Simulation summary

1. RbZrFeAs2 in I-4m2, spins alternating (101) planes: GGA-PBEsol average volume per atom 25.1 Å³ per atom
2. ScGaO3 in Pm-3m: GGA-PBEsol lowest optical phonon frequency at Γ (imaginary shown as negative) -298.1 cm-1, average high-frequency dielectric constant 7.134, polarization-averaged long-wavelength refractive index 2.671, birefringence Δn (ne − no) 0.000
3. AsGaInP in Pm, no. 6, under biaxial strain of +3% in the (100) plane: r²SCAN theoretical VBM–CBM gap 0.36 eV
4. Mg₂S₅SeZn₄ in P3m1, no. 156: PET-OMat-S (machine-learned potential) Voigt–Reuss–Hill shear modulus 25.62 GPa, Hill-averaged Young's modulus 67.27 GPa, elastic constant C11 94.51 GPa, elastic constant C12 43.89 GPa, elastic constant C13 36.73 GPa, elastic constant C33 116.0 GPa
5. SnGe in P63/mmc: DFT-LDA (remark: doubtful: it includes the strain energy of another functional's geometry) relative total energy (I4̄m2 phase taken as zero) 45.14 meV per atom
6. Mo₂S₈TaW in Pmm2, no. 25: DFT-LDA (remark: doubtful: it includes the strain energy of another functional's geometry) heat of formation -1.10 eV per atom
7. CdMg₃S₆Zn₂ in Pm, no. 6: GGA-PBEsol theoretical VBM–CBM gap 2.05 eV
8. AlBNSb in P6̄m2, no. 187: rVV10 (remark: doubtful: it relaxed to a cell whose proportions differ from the given one's by over 8%) lowest optical phonon frequency at Γ (imaginary shown as negative) -217.3 cm-1